freestanding HfO2 membrane with (100) faces and 6 cation layers, derived from the polar oIII polymorph (Pca2_1), polar axis: c, adsorbed HF: 2 per face, cell area: 25 Å² by PBEsol on r2SCAN+rVV10 geometries (remark: not checked against measurements) => surface energy (mean of both faces, relative to the crystal and free HF at 0 K) -0.83 J/m², relative energy (references: bulk monoclinic P21/c and free HF, 0 K) -158.5 meV per cation, total energy of the corresponding bulk phase relative to the bulk m-phase (P21/c) 60.0 meV per cation, energy of adsorption on the initially bare film, per HF (negative when energetically favoured) -1.943 eV
a free-standing (201) film of 7 cation layers cut from antipolar orthorhombic (Pbca) Hf0.5Zr0.5O2, indexed on a 10.0 × 5.2 × 5.1 Å cell, Hf and Zr in alternate planes, bare by r2SCAN on r2SCAN+rVV10 geometries (remark: not checked against measurements) => surface energy (mean of both faces) 1.61 J/m², energy with respect to the bulk monoclinic (P21/c) phase 577.7 meV per cation, total energy of the corresponding bulk phase relative to the bulk m-phase (P21/c) 40.9 meV per cation, abs. face-to-face vacuum-level offset 0.04 eV
freestanding ZrO2 membrane with (010) faces and 12 cation layers, derived from the polar oIII polymorph (Pca2_1), polar axis [001], no adsorbates by LDA on r2SCAN+rVV10 geometries (remark: not checked against measurements) => surface energy (mean of both faces) 1.93 J/m², energy with respect to the bulk monoclinic (P21/c) phase 309.3 meV per cation, total energy of the corresponding bulk phase relative to the bulk m-phase (P21/c) 40.1 meV per cation, abs. face-to-face vacuum-level offset 0.00 eV